DFT results

DFT (PBEsol) gives Cs4Pd2TeSe3 in Pm (remark: doubtful: the cell and its end members may not have kept one structure) an energy of mixing ΔE_mix (reference states: Cs2PdTe2 and Cs2PdSe2, both in space group Pbam) of 7.374 meV atom⁻¹.